Simulation summary

According to RPBE//r2SCAN+rVV10, the reaction MoF6 → MoF5* + F* on bare Ru(0001) surface (1.01 nm² cell) (remark: not checked against measurements) has a reaction energy (from the separated reactants to the adsorbed products, with the surface annealed) of -0.40 eV.
According to optB88-vdW//rev-vdW-DF2, the reaction AlH2(N(CH3)3)* → AlH(N(CH3)3)* + H* on W(110) (remark: this method puts whole depositions too far uphill) has a reaction energy (each species adsorbed separately) of -0.13 eV.
At the RPBE//rev-vdW-DF2 level, the reaction HCl* + O* → OH* + Cl* on Mo(110) (remark: not checked against measurements) shows a reaction energy (each species adsorbed separately) of -1.16 eV.
According to rev-vdW-DF2, the RuAl(100) surface reaction AlH(N(CH₃)₂) → AlH + N(CH₃)₂ (Al termination, all species adsorbed) (remark: this method puts whole depositions too far uphill) has a reaction energy (each species adsorbed separately) of 0.70 eV.
At the optB88-vdW//rev-vdW-DF2 level, dissociation of adsorbed MoO₂Cl into MoO₂* and Cl* on Si-terminated t-MoSi₂(112) (tetragonal) (remark: this method puts whole depositions too far uphill; the surface itself rearranges) shows a reaction energy (each species adsorbed separately) of -0.27 eV.
At the optB88-vdW//r2SCAN+rVV10 level, the reaction MoF6 → MoF5* + F* (opening one of the surface's Si-O bonds) on methylated a-SiO₂ representing SiOCH, with surface densities of 2.8 nm⁻² for Si-CH₃ and 1.4 nm⁻² for OH (1.45 nm² cell) (remark: not checked against measurements; one patch of a glass that a learned potential made; the slab may have a lower form) shows a reaction energy (from the separated reactants to the adsorbed products) of -0.73 eV.
At the r2SCAN+rVV10//rev-vdW-DF2 level, the elementary step cyclo[CH(O)CH₂CH₂CHCHCH₂CH₂CH]* → 1,5-COD* + O* over Cu(111) (cod: 1,5-cyclooctadiene) (remark: not checked against measurements) shows a reaction energy (each species adsorbed separately) of -0.05 eV.
According to r2SCAN+rVV10//rev-vdW-DF2, the C–H activation step C5H6(a) → C5H5(a) + H(a) on the Si-terminated (110) facet of Mo₃Si (remark: not checked against measurements) has a reaction energy (each species adsorbed separately) of 0.42 eV.
According to optB88-vdW//rev-vdW-DF2, *O₃ → *O₂ + *O on Rh(111) predosed with oxygen to 9.9 atoms nm⁻² (1.01 nm² cell) (remark: not checked against measurements; the layer rearranges into a higher form than its reference, and a lower one may exist; it may split as it lands; the search may have missed a lower arrangement of the layer) has a reaction energy (each species adsorbed separately) of -1.32 eV.